compound  case  theory  remark  change in the cell's dipole moment on adsorption (positive if its positive end points outward) [e Å]  zero-point correction to the adsorption energy [eV]  harmonic entropy of adsorption (250 °C, 1 bar) [J/(mol K)]
amorphous SiO2 with 4.1 OH per nm²  H2 adsorbed on a full inhibitor layer of bis(dimethylamino)dimethylsilane (bound by SiMe2(NMe2)2 + H* → SiC4H12N* + C2H7N; 2.1 per nm²), 1.45 nm² cell  r²SCAN+rVV10  one patch of a glass that a learned potential made; the slab has a lower form  -0.02  0.07  -86
a-Si<sub>3</sub>N<sub>4</sub> slab terminated by NH<sub>2</sub> (4.3 nm⁻²) and NH (4.3 nm⁻²)  TaCl5 adsorbed, A = 1.16 nm² per cell  r²SCAN+rVV10  includes a surface proton's move; one patch of a glass that a learned potential made; the slab has a lower form  -1.20  0.04  -202